1. Ca6Bi2O in Fm-3m: PET-OMat-S (machine-learned potential) B0 31 GPa
2. MgB4 in Pnma, No. 62, under biaxial strain of +3.6% in the (001) plane: MS-PBEl (remark: doubtful: the gap is so narrow that the bands may be inverted) direction-averaged hole mass mh (harmonic mean) 0.153 m_e
3. Sc6LuGaO in F-43m, No. 216: hybrid DFT (HSE06) mean density of states in a window of roughly ±0.2 eV centred on EF 0.299 states/eV per atom
4. KBiSTe in P21/m, No. 11: PET-OMAD-S+D3(BJ) (machine-learned potential) atomic volume 29.3 Å³/atom
5. CoInSn in F-43m: PET-OMat-S (machine-learned potential) (remark: without LO-TO splitting) highest Γ-point phonon frequency 169 1/cm
6. dolomite (CaMgC2O6), ε_[11-20] = -0.8%, uniaxial: DFT (r2SCAN) static dielectric constant 7.5 [experiment: unstrained CaMgC2O6 (dolomite, R-3): static permittivity = 6.8 (mean value for natural mineral)]
7. Zn4S2SeTe in P3m1, No. 156: SevenNet-0+D3(BJ) (machine-learned potential) atomic volume 22.4 Å³/atom
8. TaRuN in P4/nmm: MACE-MPA-0 (machine-learned potential) (remark: doubtful: it relaxed to a cell whose proportions differ from the given one's by over 8%) ΔHf -0.63 eV atom⁻¹